Computed values

Task: estimate the r²SCAN+rVV10 result for C22H26CdCl2N6O12 [P-1].
Answer: E_above_hull 456 meV per atom, crystal binding energy relative to isolated atoms 4.53 eV per atom and crystal density 1.91 g/cc

Q: What does DFT (r2SCAN) give for CoPt6Cu [Fm-3m] (remark: metallic, and in good metals electrons carry most of the heat)?
A: The ratio of bulk modulus to shear modulus is 2.78, the longitudinal elastic wave velocity (v_l) is 4.42 km s⁻¹, the sound velocity v_T (shear mode) is 2.18 km s⁻¹, the mean sound speed is 2.45 km s⁻¹, the θ_Debye is 299 K and the minimum lattice thermal conductivity κ_min is 0.82 W/mK.

Task: estimate the DFT (r2SCAN) result for Ca2IrSn2 [C2/m, monoclinic].
Answer: real part of the dielectric function at 633 nm 2.7 and imaginary dielectric function ε_2(633 nm) 12

Q: What does DFT (r2SCAN) give for Fe3Rh [P4/mmm, tetragonal]?
A: The ω_p is 5.41 eV, the √⟨v_F²⟩ is 6.83 ×10⁵ m/s, the ρ_0 × λ is 13.6 ×10⁻¹⁶ Ω m², the min. plasma freq. is 5.32 eV, the maximum Drude plasma frequency is 5.57 eV and the ρ_0λ along the best axis is 12.2 ×10⁻¹⁶ Ω m².

Task: estimate the DFT (r2SCAN) result for SrZnBe2F8 [C2/m, monoclinic].
Answer: electron density-of-states effective mass 0.61 m₀, effective density of states for electrons at T = 300 K 1.2e+19 cm⁻³, CB1–CB2 separation 2.13 eV, valence-band hole effective mass 22 m₀, m*_DOS,h 27 m₀ and hole effective density of states (Nv) at 300 K 3.5e+21 cm⁻³

Task: estimate the DFT (r2SCAN) result for LaCu9Si4 [I4/mcm, tetragonal].
Answer: interband ε_2 at 3 eV 15 and interband ε_2 at 5 eV 7.7

Q: What does DFT (r2SCAN) give for davidlloydite (Zn3(AsO4)2·4H2O)?
A: The E_above_hull is 0.0 meV per atom, the crystal binding energy relative to isolated atoms is 3.83 eV per atom and the crystal density is 3.73 g/cc.

Task: estimate the r²SCAN+U result for Gd2MgCoO6 [R-3].
Answer: net spin moment 0.00 Bohr magnetons per atom

Q: What does DFT (r2SCAN) give for Ba2AlTaS6 [R-3m, rhombohedral]?
A: The computed lowest direct energy gap with spin–orbit effects is 0.73 eV.

Q: What does DFT (r2SCAN) give for K2Ca2NpO6 [C2/m]?
A: The atomic volume is 17.2 Å^3/atom.

Q: What does r²SCAN+rVV10 give for PbHfBr6 [C2/m, monoclinic]?
A: The average net Bader charge per Pb atom is 1.25 e, the average net Bader charge per Hf atom is 2.31 e and the average net Bader charge per Br atom is -0.59 e.

Task: estimate the r²SCAN+rVV10 result for RaAg6Cl8 [R-3, rhombohedral].
Answer: E_above_hull 42 meV per atom, crystal binding energy relative to isolated atoms 3.17 eV per atom, crystal density 5.15 g/cc and formation enthalpy with spin-orbit coupling -1.087 eV per atom

Q: What does r²SCAN+rVV10 shifted to the HSE06 gap give for WMoTe3Se [P-6m2, hexagonal]?
A: The computed blueshift of the absorption onset from the bandgap is 0.74 eV, the direct absorption onset at α = 10 μm⁻¹ is 1.66 eV, the absorption coefficient at 589 nm from direct transitions is 34 per μm and the maximum theoretical PV efficiency for a 0.5-micrometer-thick absorber (direct absorption only) is 11.4 %.

Task: estimate the r²SCAN+rVV10 result for Zr3TeI7 [P3m1, trigonal].
Answer: hole effective density of states (Nv) at 300 K 4.1e+20 cm⁻³, valence-band separation E_v1 − E_v2 within the VBM spin channel 0.00 eV and energy spacing ΔE between the α- and β-spin valence-band tops 1.13 eV

Q: What does r²SCAN+rVV10 give for C6H8CdN10S2 [P21/c, monoclinic]?
A: The computed bandgap is 4.45 eV.

Q: What does DFT (r2SCAN) give for Ba3Pt2Zn3 [Cmcm, orthorhombic]?
A: The unscreened free-carrier plasma energy ħω_p is 2.69 eV, the minimum unscreened ħω_p over polarizations is 2.41 eV, the lowest plasmon frequency is 8.62 eV, the plasmonic FOM (−Re ε/Im ε) at 633 nm is 0.52, the solar absorptance α_s (opaque) is 44 % and the light transmittance τ_v of a 10 nm layer is 40 %.

Task: estimate the DFT (r2SCAN) result for IrSbS [Pbca, orthorhombic].
Answer: splitting of the top two valence bands 0.24 eV

Task: estimate the DFT (r2SCAN) result for BaBi6O4(AsO4)4 [P-1, triclinic].
Answer: formation enthalpy -1.57 eV per atom

Task: estimate the r²SCAN+U result for HoCoB5O10 [P21/c, monoclinic].
Answer: formation enthalpy -2.77 eV per atom

Task: estimate the r²SCAN+rVV10 result for InGaZrBr6 [P-31c, trigonal].
Answer: atomic volume 34.1 Å^3/atom

Q: What does r²SCAN + spin-orbit coupling give for Tl2ZrBr4Cl2 [C2/m, monoclinic]?
A: The SOC-corrected r2SCAN band gap is 2.98 eV.

Q: What does r²SCAN+U+rVV10 give for RbMnI2Br [I4cm, tetragonal]?
A: The E_above_hull is 53 meV per atom, the crystal density is 4.35 g/cc and the formation enthalpy with spin-orbit coupling is -1.262 eV per atom.

Task: estimate the DFT (r2SCAN) result for Y2Cu3AuGe4 [P-4m2, tetragonal].
Answer: Ge 4s orbital occupancy per atom 1.5, occupied Ge 4s band centre relative to E_F -9.06 eV, Ge 4p orbital occupancy per atom 3.2 and occupied Ge 4p band centre relative to E_F -3.61 eV

Task: estimate the DFT (r2SCAN) result for CeNi2Si2 [I4/mmm, tetragonal].
Answer: bulk elastic modulus 138 GPa

Task: estimate the DFT (r2SCAN) result for V3CoNi2 [P4/mmm, tetragonal].
Answer: maximum spin moment within an atomic sphere 0.93 μ_B

Task: estimate the r²SCAN+rVV10 result for BaYBSe4 [P21/m, monoclinic].
Answer: m_e* along b 0.54 m₀, m_e* at 9° from [10−1] 0.63 m₀ and CB effective mass m_e* at 21° from the a* direction 1.7 m₀

Task: estimate the DFT (r2SCAN) result for BaCaSi2 [Amm2, orthorhombic].
Answer: optical absorption per unit volume of a small spherical particle in water between 400 and 700 nm 12 μm²/μm³ and optical absorption per unit volume of a small spherical particle in water between 700 and 1350 nm 5.7 μm²/μm³

Q: What does r²SCAN+U shifted to the HSE06 gap give for K3MoF7 [Cm]?
A: The refractive index (589 nm, 18° from c) is 1.49, the refractive index along the b axis at 589 nm is 1.49 and the 589 nm refractive index along an indicatrix axis inclined at 52° to a is 1.50.

Task: estimate the hybrid DFT (HSE06) result for Sr8As5H [I-4, tetragonal].
Answer: computed lowest direct bandgap 2.22 eV and computed electronic band gap E_g with SOC included 1.93 eV

Q: What does DFT (r2SCAN) give for Sr3Ga4O9 [P-1, triclinic]?
A: The average net Bader charge per Sr atom is 1.64 e, the average net Bader charge per Ga atom is 1.88 e and the average net Bader charge per O atom is -1.38 e.

Q: What does DFT (r2SCAN) give for Y4Ga6Al7 [Im-3m, cubic]?
A: The Y 4d partial density of states at the Fermi level per eV per Y atom is 0.46, the Ga 4s partial density of states at the Fermi level per eV per Ga atom is 0.083, the Ga 4p partial density of states at the Fermi level per eV per Ga atom is 0.29 and the Al 3p partial density of states at the Fermi level per eV per Al atom is 0.17.

Task: estimate the DFT (r2SCAN) result for NbCo [Pnma, orthorhombic].
Answer: ρλ along the worst axis 34.7 ×10⁻¹⁶ Ω m²